Calculations on the Al–Ca complex (Al(Ga)–Ca(Ga)) in β-Ga2O3 (C2/m, No. 12) (charge +1, spin 1, on the Ga site with 6 O at a mean 2.00 Å and the Ga site with 6 O at a mean 2.00 Å, about C1 symmetry, nucleus: Ga with 4 O at 1.80 to 1.92 Å, 3.86 Å from the atom with the most spin) with r²SCAN on HSE06 geometries yield a ⁶⁹Ga quadrupole coupling constant of 33.4 MHz and a Voronoi spin population of the atom of -0.006 electrons.
Calculations on the Li–S complex (Li(Ga)–S(N)) in wurtzite GaN (P6_3mc, No. 186) (charge +1, spin 1, about Cs symmetry, nucleus: Ga with 4 N at 1.92 to 1.98 Å, 1.98 Å from the atom with the most spin, mean of 2 alike) with r²SCAN on HSE06 geometries yield a ⁶⁹Ga quadrupole coupling constant of 19.5 MHz and a Voronoi spin population of the atom of -0.002 electrons.